DFT results

RbScO$_2$ [I-42d], at 3 GPa by HSE06 => calculated band gap 5.33 eV
ordered Mg$_{0.4}$Cd$_{0.6}$Se$_{0.2}$Te$_{0.8}$ [R3m] by r2SCAN => calculated band gap 1.09 eV
Ta$_2$CSeTe [Cm] by r2SCAN+rVV10 => calculated band gap 0.00 eV
AlInS$_3$ [Cc] by HSE06 => calculated band gap 3.17 eV
Nb$_2$Ru [P-3m1], at 2 GPa by HSE06 => calculated band gap 0.00 eV
CsRb3HFBr2 [Pm] by r2SCAN+D3(BJ) => calculated band gap 4.05 eV
Ba$_2$SeH$_2$ [P-3m1], constrained to the Sr$_2$SeH$_2$ lattice by r2SCAN+D4 => calculated band gap 2.07 eV
Ru$_7$Rh$_2$ [P-31m] by PBEsol => calculated band gap 0.00 eV